Calculated properties

r²SCAN+rVV10 predicts that MnAsSe₂S₂ [P1̄] has a density of states within about 0.4 eV of the Fermi level of 0.245 states/eV per atom, a spin polarisation near the Fermi level of 4.65 %, a largest spin moment on one atom of 3.050 μB and an energy of mixing from MnAsSe4 and MnAsS4 in the C2/m structure of 7.285 meV/atom.

GGA-PBEsol predicts that a (101̄0)-oriented surface of CoNiGe [P6̄2m] (slab thickness = 22.8 Å) (remark: doubtful) has a density of states within about 0.2 eV of the Fermi level of 1.016 states/eV per atom, a spin polarisation near the Fermi level of -17.27 % and a largest spin moment on one atom of 1.216 μB.

BEEF-vdW gives iron substituting for copper (FeCu) in CuSbTe [Pnma] (1-in-8 replacement) (remark: doubtful: the moment doesn't fit the electron count, so bands are partly filled on this k-mesh) a net spin moment of the cell of 2.697 μB and a largest spin moment on one atom of 2.628 μB.

r²SCAN+SOC gives a neutral zinc vacancy (VZn) in La₃ZnO [Imma] (30 atoms per supercell) a density of states within about 0.4 eV of the Fermi level of 0.750 states/eV per atom.